Simulation summary

Zn2TiTe4 (P3); r²SCAN+rVV10; formation energy: -0.59 eV per atom
CrFeGe (P-62m); r2SCAN; formation energy: 0.03 eV per atom
Mg2Hf3Ta2N8H2 (R-3m); r2SCAN; formation energy: -1.35 eV per atom
Co2SiO4 (I-42d); r2SCAN; formation energy: -1.92 eV per atom [experiment: Co2SiO4 (Pnma): formation enthalpy = -336.2 kcal/mol (298 K)]
CaCu3O4 (P2/m); r²SCAN+U; formation energy: -1.41 eV per atom
MnAl2VS5 (P2/m); r2SCAN; formation energy: -1.21 eV per atom
manganese(II) oxide (Pm-3n); r²SCAN+U; formation energy: -1.87 eV per atom [experiment: MnO (cubic, Fm-3m): formation enthalpy = -1.996 eV/atom (298 K)]
MoRe2Os5C2 (P-6m2); r2SCAN; formation energy: -0.03 eV per atom
ScHf2Ni9 (R-3m); PBEsol; formation energy: -0.51 eV per atom
AuGeN (C2/m); r2SCAN; formation energy: -0.04 eV per atom
Ni9N (P321); r2SCAN; formation energy: 0.05 eV per atom
RuWO5 (P2_1/c); r²SCAN+rVV10; formation energy: -1.75 eV per atom
MgSc2GaTiN5 (P3m1); r2SCAN; formation energy: -1.54 eV per atom
MgHfAl (Imma); r2SCAN; formation energy: -0.14 eV per atom
Y2Zn6Ge3 (P-62m); r2SCAN; formation energy: -0.44 eV per atom
Sr3Al8 (I4/mmm); r2SCAN; formation energy: -0.27 eV per atom
CoInO3 (Cmcm); r2SCAN; formation energy: -1.48 eV per atom
ZnScN (P4/nmm); r2SCAN; formation energy: -1.31 eV per atom
Cu3Zn2O5 (P2); r2SCAN; formation energy: -1.08 eV per atom
CoNi (R-3m); r2SCAN; formation energy: 0.01 eV per atom
ZrFeCo4Al2 (I4_1/amd); r2SCAN; formation energy: -0.40 eV per atom
MgZn2GaN3 (R3m); r2SCAN; formation energy: -0.41 eV per atom
SmTc3B2 (P6/mmm); r2SCAN; formation energy: -0.27 eV per atom
YMo3O6 (Ia-3); r²SCAN+U; formation energy: -2.32 eV per atom